Computed values

Compound & Symmetry & System & Method & Valence band maximum below the vacuum level [eV] & expt. \\
\hline
orthorhombic C$_2$ON$_2$ & Pbcn & (1 0 0) facet & r²SCAN & 9.00 & - \\
chalcopyrite CuInS$_2$ & - & (1 1 0) facet & r²SCAN & 5.19 & CuInS2 (I-42d): ionisation energy = 5.05 eV \\
CaScAsF2 & P63mc & (11-20) surface & r²SCAN & 4.11 & - \\
Zn5Te4S & Imm2 & (100) surface & r2SCAN+rVV10 & 5.56 & - \\
tetragonal MnGe$_2$O$_6$ & P4$_2$/mnm & (1 1 0) facet & r²SCAN & 7.77 & - \\
orthorhombic BaPdS$_2$ & Cmcm & (1 1 0) facet & r2SCAN+rVV10 & 3.44 & - \\
orthorhombic NbP$_4$O$_{12}$ & Pbcn & (1 1 0) facet & r²SCAN & 7.98 & - \\
TeO3 & R-3c & (21-31) surface & r²SCAN & 6.34 & - \\